Calculated properties

At the r2SCAN level, the (10-10) face of trigonal Y6FeSi2S14 (P3) (terminated by S over S and Y, from the bulk band edges) shows a CBM depth below vacuum of 4.2 eV. According to r2SCAN, the (01-12) face of rhombohedral Li2(BH4)(NH2) (R-3) (terminated by H (out of HN) over half a layer of H, H, N (out of HN) and LiH4) has a filled surface-state level above Ev of 0.60 eV and a direction-averaged surface stress (tensile positive) of 0.0 N/m. At the r2SCAN+rVV10 with HSE06 band edges level, La replacing Hg (LaHg) in tetragonal HgZnTe2 (P-4m2) (in the growth environment that most promotes this defect) shows a defect formation energy E^f for a mid-gap Fermi level of 1.65 eV. According to r2SCAN with HSE06 band edges, interstitial S (S_i) in HP2-SiS2 (P21/c) (in the growth environment that most promotes this defect) has a defect formation energy E^f for a mid-gap Fermi level of 1.08 eV.